{"compound": "(110) PbAl3CdAs5 surface", "space_group": "P1", "method": "DFT-r2SCAN", "E_surf [J/m2]": 0.75}
{"compound": "(21-30) GaRh2Mg surface", "space_group": "P63/mmc", "method": "DFT-r2SCAN", "E_surf [J/m2]": 1.50}
{"compound": "(010) HfAl39N40 surface", "space_group": "Cm", "method": "DFT-r2SCAN", "remark": "may be polar", "E_surf [J/m2]": 2.30}
{"compound": "(100) Ni21Mo2B7 surface", "space_group": "Fm-3m", "method": "DFT-r2SCAN", "E_surf [J/m2]": 2.52}
{"compound": "CdSb2O6", "space_group": "P321", "system": "(11-21) surface", "method": "DFT-r2SCAN", "remark": "may be polar", "E_surf [J/m2]": 1.26}
{"compound": "(100) Al2NiBe2GeO8 surface", "space_group": "P21/m", "method": "r²SCAN+U", "remark": "may be polar", "E_surf [J/m2]": 2.11}
{"compound": "AgZnAuSiS4", "space_group": "I-4", "system": "(211) surface", "method": "r²SCAN+rVV10", "E_surf [J/m2]": 0.50}
{"compound": "Sc4Hf9S24", "space_group": "C2/m", "system": "(001) surface", "method": "r²SCAN+rVV10", "remark": "may be polar", "E_surf [J/m2]": 0.38}
{"compound": "(10-12) WTi2HfC4 surface", "space_group": "P63/mmc", "method": "DFT-r2SCAN", "E_surf [J/m2]": 3.06}
{"compound": "(11-20) Al2Ni3Si2 surface", "space_group": "R-3m", "system": "without spin polarization", "method": "DFT-r2SCAN", "E_surf [J/m2]": 1.47}
{"compound": "(001) CoGeSe surface", "space_group": "P21/c", "system": "without spin polarization", "method": "r²SCAN+rVV10", "E_surf [J/m2]": 1.20}
{"compound": "CsSiAsTe", "space_group": "P-43m", "system": "(221) surface", "method": "DFT-r2SCAN", "E_surf [J/m2]": 0.13}
{"compound": "(110) La2SiON2Cl2 surface", "space_group": "I-4", "method": "DFT-r2SCAN", "E_surf [J/m2]": 0.71}
{"compound": "(201) TeSe2 surface", "space_group": "C2", "method": "r²SCAN+rVV10", "E_surf [J/m2]": 0.28}
{"compound": "(001) CrWTa5C5 surface", "space_group": "P4/nmm", "method": "DFT-r2SCAN", "E_surf [J/m2]": 1.64}
{"compound": "(107) Mo2W2Ta surface", "space_group": "I4/mmm", "method": "DFT-r2SCAN", "E_surf [J/m2]": 3.48}
{"compound": "(201) PtLa2 surface", "space_group": "Pnma", "method": "DFT-r2SCAN", "E_surf [J/m2]": 0.70}
{"compound": "(10-14) Cu6Si surface", "space_group": "R-3m", "method": "DFT-r2SCAN", "E_surf [J/m2]": 1.58}
{"compound": "(100) W6TaMnSe16 surface", "space_group": "Amm2", "method": "DFT-r2SCAN", "E_surf [J/m2]": 0.04}
{"compound": "(001) SnIr2Ti2Te surface", "space_group": "I-42d", "method": "DFT-r2SCAN", "E_surf [J/m2]": 1.93}
{"compound": "(10-10) Ni31Si12 surface", "space_group": "P321", "system": "without spin polarization", "method": "DFT-r2SCAN", "E_surf [J/m2]": 2.14}
{"compound": "(10-1) Al4CaSiN6 surface", "space_group": "P21", "method": "DFT-r2SCAN", "E_surf [J/m2]": 1.81}
{"compound": "Fe2SiN3", "space_group": "Cmc21", "system": "(100) surface", "method": "DFT-r2SCAN", "E_surf [J/m2]": 2.12}
{"compound": "(21-31) ZnNi2Mg3La3 surface", "space_group": "P-62m", "system": "without spin polarization", "method": "DFT-PBEsol", "E_surf [J/m2]": 1.03}
{"compound": "(131) CoWSi surface", "space_group": "Ama2", "system": "without spin polarization", "method": "DFT-r2SCAN", "E_surf [J/m2]": 3.12}
{"compound": "AlW(PO4)3", "space_group": "R-3", "system": "(10-11) surface", "method": "DFT-r2SCAN", "E_surf [J/m2]": 1.06}
{"compound": "(310) Bi4Sc5Te surface", "space_group": "I4/m", "method": "r²SCAN+rVV10", "E_surf [J/m2]": 0.62}
{"compound": "Bi2O3", "space_group": "R3", "system": "(01-12) surface", "method": "DFT-r2SCAN", "E_surf [J/m2]": 0.48}
{"compound": "(101) Sn2ZnHgCu2Li2S8 surface", "space_group": "P-4", "method": "DFT-r2SCAN", "E_surf [J/m2]": 0.49}
{"compound": "(0001) Ta2Hf5C6O2 surface", "space_group": "R-3m", "method": "DFT-r2SCAN", "E_surf [J/m2]": 0.11}
{"compound": "Sc5MgCu4", "space_group": "P4/m", "system": "(130) surface", "method": "DFT-r2SCAN", "E_surf [J/m2]": 1.48}
{"compound": "Ba4CuZn3Si19", "space_group": "R3c", "system": "(01-12) surface", "method": "DFT-r2SCAN", "E_surf [J/m2]": 0.92}